Computed values

compound  space group  theory  remark  result
Fe6GaAl  P4/mmm  r2SCAN  -  electrons per atom (filled shells, Al 3p) 2.6; band centre from the Fermi level (filled shells, Al 3p) -3.94 eV
tetragonal CH3LaO7S  P4_3  r²SCAN+rVV10  -  shear modulus 20.0 GPa; Young's modulus 52.6 GPa; Poisson ratio 0.31; density 3.50 g/cm³; hydrostatic bulk modulus 46.7 GPa; universal anisotropy index 1.5
monoclinic C3H9Cl3GaOP  Cc  r²SCAN+rVV10  -  bulk modulus 10 GPa
orthorhombic SnMnRb2Se4  Fddd  r²SCAN+rVV10  -  electrons per atom (filled shells, Rb 4p) 6.0; band centre from the valence band top (filled shells, Rb 4p) -10.79 eV; electrons per atom (filled shells, Mn 3d) 5.3; band centre from the valence band top (filled shells, Mn 3d) -2.43 eV; electrons per atom (filled shells, Sn 5s) 1.2; band centre from the valence band top (filled shells, Sn 5s) -8.03 eV
MgRuIn2  Cmcm  r2SCAN  -  states at the Fermi level per eV per atom of its element (Ru 4d) 0.35; states at the Fermi level per eV per atom of its element (In 5s) 0.022; states at the Fermi level per eV per atom of its element (In 5p) 0.26
Ba6Sn2OS  Fm-3m  r²SCAN+rVV10  -  mean Bader charge (Ba) 1.22 e; mean Bader charge (Sn) -2.18 e; mean Bader charge (O) -1.49 e; mean Bader charge (S) -1.48 e
triclinic AmSe2At2  P-1  r²SCAN+rVV10  -  mean Bader charge (Am) 1.56 e; mean Bader charge (Se) -0.34 e; mean Bader charge (At) -0.44 e
tetragonal Al3Pt4ScLa2  P-4m2  r2SCAN  -  permittivity at 633 nm (ε1) -2.0; permittivity at 633 nm (ε2) 14
La4Ce3AcN8  R-3m  r2SCAN  -  computed band gap with spin-orbit coupling 0.00 eV
monoclinic MoYCa2O6  P2_1/c  r²SCAN+U  -  elastic constant (C11) 233 GPa; elastic constant (C12) 124 GPa; elastic constant (C13) 87.8 GPa; elastic constant (C22) 268 GPa; elastic constant (C23) 87.0 GPa; elastic constant (C33) 252 GPa
V9Mn2  C2/m  r2SCAN  metallic, and in good metals electrons carry most of the heat  bulk over shear modulus 3.93; longitudinal sound speed 6.49 km/s; transverse sound speed 2.83 km/s; mean sound speed 3.19 km/s; Debye temperature 409 K; minimum lattice thermal conductivity 1.2 W/(m K)
FrGa3  I-4m2  r2SCAN  -  shear modulus 29.1 GPa; Young's modulus 68.0 GPa; Poisson ratio 0.17; density 6.64 g/cm³; hydrostatic bulk modulus 34.1 GPa; universal anisotropy index 0.35